DFT results

1. amorphous SiO2 with 4.1 OH per nm², reaction O-H* + HfCp2Cl2 → O-Hf(C5H5)Cl2* + CpH (HfCp2Cl2 = dichlorobis(cyclopentadienyl)hafnium) at a full inhibitor layer of (dimethylamino)trimethylsilane (bound by SiMe3(NMe2) + H* → SiC3H9* + C2H7N; 2.8 per nm²), less one molecule per cell,, 1.45 nm² cell, gas at 10 Pa: transition-state theory on rev-vdW-DF2//r2SCAN+rVV10 (remark: not checked against measurements; one patch of a glass that a learned potential made; the slab has a lower form; with estimated vibrations) log10 of the net rate per site in s⁻¹, ignoring competing reactions (150 °C) -18.9, log10 of the net rate per site in s⁻¹, ignoring competing reactions (250 °C) -15.9, log10 of the net rate per site in s⁻¹, ignoring competing reactions (350 °C) -13.9